DFT results

At the HSE06+D3 level, ordered GaSe0.75S0.25 (P-6m2, hexagonal) shows a mean atomic volume of 22.9 A^3/atom.

According to hybrid DFT (HSE06), Ag2HgSiSeS3 (Cm) has a theoretical band-gap energy of 1.34 eV.

According to r2SCAN+U, MgNi4O8 (R-3m, rhombohedral) has a formation energy of -1.19 eV per atom.

According to hybrid DFT (HSE06), AgBe2AlTe4 (I-4, tetragonal) has a hole Fermi surface complexity factor (HSE06) of 0.8, a smallest principal hole effective mass (HSE06) of 0.47 m_e, a HSE06-calculated hole mass m_h along the highest-mass direction of 0.54 m_e, a minimum vertical separation between the two highest valence bands near the VBM (HSE06) of 0.06 eV, an assured valence-band Fermi surface complexity factor N_v*K* from HSE06 of 0.8 and an assured DOS mass m_d* for holes from HSE06 of 0.44 m_e.